DFT results

When bis(diethylamino)silane adsorbed on a full inhibitor layer of (dimethylamino)trimethylsilane (bound by SiMe3(NMe2) → SiC5H14N* + ½ H2; 2.0 per nm²), less one molecule per cell, on Mo (110), bare (1.54 nm² supercell, gas pressure 10 Pa) is calculated with transition-state theory on r²SCAN+rVV10 (remark: not checked against measurements; with estimated vibrations), the log10 θeq of the intact molecule at 250 °C, neglecting reactions is 0.0. When (cyclopentadienyl)tris(dimethylamido)hafnium adsorbed on a full inhibitor layer of 1-octanethiol (bound by OctSH → C8H17S* + ½ H2; 6.1 per nm²), less one molecule per cell, on Cu (111), bare (1.48 nm² supercell, gas pressure 10 Pa) is calculated with transition-state theory on r²SCAN+rVV10 (remark: not checked against measurements; with estimated vibrations), the log10 θeq of the intact molecule at 250 °C, neglecting reactions is -10.6. We ran transition-state theory on rev-vdW-DF2//r²SCAN+rVV10 on HfCl4 adsorbed on a full inhibitor layer of methanesulfonic acid (bound by MeSO3H → CH3SO3* + ½ H2; 6.1 per nm²) on W (110), bare (1.48 nm² supercell, gas pressure 10 Pa) (remark: not checked against measurements; with estimated vibrations) and found that its log10 θeq of the intact molecule at 250 °C, neglecting reactions is -5.9. We ran transition-state theory on ωB97M-V//r²SCAN+rVV10 on bis(cyclopentadienyl)dimethylhafnium adsorbed on a full inhibitor layer of acetic acid (bound by AcOH + OH* → C2H3O2* + H2O; 3.4 per nm²) on non-crystalline SiO2 with 4.1 surface OH groups per square nanometer (1.45 nm² supercell, gas pressure 10 Pa) (remark: not checked against measurements; one patch of a glass that a learned potential made; the slab has a lower form; with estimated vibrations) and found that its log10 θeq of the intact molecule at 250 °C, neglecting reactions is -6.1. When MoO2Cl2 adsorbed on a full inhibitor layer of benzoic acid (bound by PhCOOH + NH2* → C7H5O2* + NH3; 4.3 per nm²) on a-Si3N4 with 4.3 NH2/nm² and 4.3 NH/nm² (1.16 nm² supercell, gas pressure 10 Pa) is calculated with transition-state theory on r²SCAN+rVV10 (remark: not checked against measurements; one patch of a glass that a learned potential made; the slab has a lower form; with estimated vibrations), the log10 θeq of the intact molecule at 400 °C, neglecting reactions is -10.2. When HfCl4 adsorbed on a full inhibitor layer of aniline (bound by aniline → C6H6N* + ½ H2; 4.5 per nm²), less one molecule per cell, on bare (100) face of TiN (1.78 nm² supercell, gas pressure 10 Pa) is calculated with transition-state theory on optB88-vdW//r²SCAN+rVV10 (remark: not checked against measurements; with estimated vibrations), the log10 θeq of the intact molecule at 250 °C, neglecting reactions is -6.7. When tetrakis(dimethylamido)hafnium adsorbed on a full inhibitor layer of C6H6 (bound by C6H6 → C6H6*; 2.5 per nm²) on Ru (0001), bare (1.57 nm² supercell, gas pressure 10 Pa) is calculated with transition-state theory on optB88-vdW//r²SCAN+rVV10 (remark: not checked against measurements; with estimated vibrations), the log10 θeq of the intact molecule at 250 °C, neglecting reactions is -7.0. We ran transition-state theory on HSE06-D3(BJ)//r²SCAN+rVV10 on MoCl5 adsorbed on a full inhibitor layer of 1-octanethiol (bound by OctSH + OH* → C8H17S* + H2O; 4.5 per nm²) on non-crystalline Al2O3 with 7.2 surface OH groups per square nanometer (1.11 nm² supercell, gas pressure 10 Pa) (remark: not checked against measurements; its electronic state is in doubt; one patch of a glass that a learned potential made; the slab has a lower form; with estimated vibrations) and found that its log10 θeq of the intact molecule at 400 °C, neglecting reactions is -9.5. When bis(2,4-dimethylpentadienyl)ruthenium adsorbed on amorphous TiO2 with 4.1 OH per nm² (1.46 nm² cell, gas at 10 Pa) is calculated with transition-state theory on rev-vdW-DF2//r²SCAN+rVV10 (remark: not checked against measurements; one patch of a glass that a learned potential made), the log10 θeq of the intact molecule at 250 °C, neglecting reactions is -4.2. We ran transition-state theory on r²SCAN+rVV10 on HfCl4 adsorbed on a full inhibitor layer of butanethiol (bound by BuSH → C4H9S* + ½ H2; 6.1 per nm²) on Co (0001), bare (1.47 nm² supercell, gas pressure 10 Pa) (remark: not checked against measurements; with estimated vibrations) and found that its log10 θeq of the intact molecule at 250 °C, neglecting reactions is -10.5. When HfCl4 adsorbed on a full inhibitor layer of bis(dimethylamino)dimethylsilane (bound by SiMe2(NMe2)2 + H* → SiC4H12N* + C2H7N; 1.4 per nm²), less one molecule per cell, on Cu2O(100) with 5.6 bridging OH per nm² (a model of copper's native oxide) (1.43 nm² cell, gas at 10 Pa) is calculated with transition-state theory on r²SCAN+rVV10 (remark: not checked against measurements; with estimated vibrations), the log10 θeq of the intact molecule at 250 °C, neglecting reactions is 0.0. When HfCl4 adsorbed on non-crystalline HfO2 with 6.7 surface OH groups per square nanometer (1.19 nm² supercell, gas pressure 10 Pa) is calculated with transition-state theory on optB88-vdW//r²SCAN+rVV10 (remark: not checked against measurements; one patch of a glass that a learned potential made), the log10 θeq of the intact molecule at 250 °C, neglecting reactions is 0.0. When Ge2H6 adsorbed on amorphous Si2N2O with 1.7 NH2, 3.4 OH and 3.4 NH per nm² (1.18 nm² cell, gas at 10 Pa) is calculated with transition-state theory on ωB97M-V//r²SCAN+rVV10 (remark: not checked against measurements; one patch of a glass that a learned potential made; the slab has a lower form), the log10 θeq of the intact molecule at 250 °C, neglecting reactions is -7.4. When tricarbonyl(trimethylenemethane)ruthenium adsorbed on a full inhibitor layer of butanethiol (bound by BuSH + OH* → C4H9S* + H2O; 3.8 per nm²), less one molecule per cell, on disordered RuO2 layer on Ru(0001), with 3.8 OH per nm² (a model of ruthenium's native oxide) (1.57 nm² cell, gas at 10 Pa) is calculated with transition-state theory on optB88-vdW//r²SCAN+rVV10 (remark: not checked against measurements; its electronic state is in doubt; one patch of a glass that a learned potential made; the reference layer relaxed to a lower form; with estimated vibrations), the log10 θeq of the intact molecule at 250 °C, neglecting reactions is -7.5. We ran transition-state theory on HSE06-D3(BJ)//r²SCAN+rVV10 on tetrakis(dimethylamido)hafnium adsorbed on a full inhibitor layer of butanethiol (bound by BuSH + OH* → C4H9S* + H2O; 3.1 per nm²) on amorphous Ta2O5 with 4.7 OH per nm² (1.27 nm² cell, gas at 10 Pa) (remark: not checked against measurements; one patch of a glass that a learned potential made; the slab has a lower form; with estimated vibrations) and found that its log10 θeq of the intact molecule at 250 °C, neglecting reactions is -7.7. When MoO2Cl2 adsorbed on a full inhibitor layer of butanal (bound by butanal + H* → C4H9O*; 3.0 per nm²) on hydroxylated m-ZrO2(-111) surface (4.5 bridging OH/nm²) (1.33 nm² supercell, gas pressure 10 Pa) is calculated with transition-state theory on ωB97M-V//r²SCAN+rVV10 (remark: not checked against measurements; it binds more strongly between the inhibitors; rates may be too high at low temperature; with estimated vibrations), the log10 θeq of the intact molecule at 400 °C, neglecting reactions is -3.9. When bis(ethylcyclopentadienyl)ruthenium adsorbed on amorphous WO3 with 4.1 × 10¹⁴ OH/cm² (model of W native oxide) (1.46 nm² supercell, gas pressure 10 Pa) is calculated with transition-state theory on HSE06-D3(BJ)//r²SCAN+rVV10 (remark: not checked against measurements; one patch of a glass that a learned potential made), the log10 θeq of the intact molecule at 250 °C, neglecting reactions is -2.8. When tetraisopropoxohafnium adsorbed on native oxide of Co metal (wurtzite CoO(0001) model, 5.7 bridging OH groups per nm²) (1.40 nm² supercell, gas pressure 10 Pa) is calculated with transition-state theory on r²SCAN+rVV10 (remark: not checked against measurements; includes a rearrangement of the surface), the log10 θeq of the intact molecule at 250 °C, neglecting reactions is 0.0. We ran transition-state theory on optB88-vdW//r²SCAN+rVV10 on Ge2H6 adsorbed on clean germanium (100) surface with p(2×2) ordering of buckled dimers (1.28 nm² supercell, gas pressure 10 Pa) (remark: not checked against measurements) and found that its log10 θeq of the intact molecule at 250 °C, neglecting reactions is -6.8. When HfCl4 adsorbed on a full inhibitor layer of (dimethylamino)trimethylsilane (bound by SiMe3(NMe2) → SiC5H14N* + ½ H2; 1.8 per nm²), less one molecule per cell, on Pt (111), bare (1.67 nm² supercell, gas pressure 10 Pa) is calculated with transition-state theory on r²SCAN+rVV10 (remark: not checked against measurements; with estimated vibrations), the log10 θeq of the intact molecule at 250 °C, neglecting reactions is 0.0.